First-principles data

2H-WSe₂ (P6₃/mmc) by r2SCAN+rVV10 => lowest Γ-point phonon frequency excluding acoustic modes (imaginary reported as negative) 21.86 cm-1
fergusonite YNbO₄ by r2SCAN meta-GGA => lowest Γ-point phonon frequency excluding acoustic modes (imaginary reported as negative) 131.1 cm-1, relative permittivity εr (electronic contribution, averaged over directions) 4.468, directionally averaged long-wavelength refractive index 2.114